Calculated properties

bare Cu(111), surface Cu atom (bonded to 9 Cu, and to N of the adsorbate; 0.2 Å above the adsorbate-free surface's top heavy atom; one of 4 alike) beside the adsorbed product of the step Ti(NMe2)3* → Ti(NMe2)2* + NMe2* (earlier: Ti(NMe2)4 dissociates at its bond to NMe2), coverage 1.14 per nm² | PBEsol ΔSCF on r2SCAN+rVV10 geometries (remark: its lab check passed, but had no case like this; the product may have lower forms) | Cu 2p3/2 core-level binding energy (CLBE, Fermi-level reference, aligned to one measured peak): 932.47 eV | binding energy offset of the copper 2p3/2 photoemission peak from the substrate's own peak: -0.34 eV